Task: estimate the TASK result for a missing O atom near the interface of noncrystalline SiO2 with the β-Ga2O3(010) surface (at a depth of 3.1 Å in amorphous SiO2 from interface 1, 2-fold coordinated by Si) (remark: one site in one model; a metastable level in HSE06; a nearby site is lower; a lower state of another sort isn't counted; the same calculation in HSE06 missed its lab check).
Answer: defect transition energy (+2/+1) measured upward from the top of the β-Ga2O3 valence band 1.96 eV and defect transition energy (+1/0) measured upward from the top of the β-Ga2O3 valence band 0.57 eV

Q: What does HISS give for O_i near the amorphous-Al2O3/β-Ga2O3(-201) heterointerface (3.1 Å deep in the a-Al2O3 layer measured from interface 1, with bonds to 2 Al and 1 O when charged +2, and to 3 Al when charged -2) (remark: one site in one model; its depth differs with its charge; the same calculation in HSE06 missed its lab check)?
A: The defect transition energy (+2/+1) measured upward from the top of the β-Ga2O3 valence band is 1.58 eV and the defect transition energy (+1/0) measured upward from the top of the β-Ga2O3 valence band is 2.78 eV.